DFT results

According to DFT-HSE06, In7N3Sb4 (R3) (P = 6 GPa) has an atomic volume of 22.7 Å³ per atom.